Calculated properties

CO/α-cristobalite SiO2(101), single-silanol density 4.9 nm⁻², molecular adsorption, coverage 0.61 nm⁻² by RPA@PBEsol//r²SCAN+rVV10 (remark: the same calculation in CCSD(T)-corrected RPA+rSE missed its lab check) => adsorbate binding energy Eb (more negative = stronger binding) -0.15 eV
MeSH adsorbed on fluorinated α-Al2O3(0001), with 15.3 bridging F per nm², molecular adsorption, coverage 0.73 nm⁻² by r²SCAN+rVV10 (remark: not checked against measurements) => adsorbate binding energy Eb (more negative = stronger binding) -0.23 eV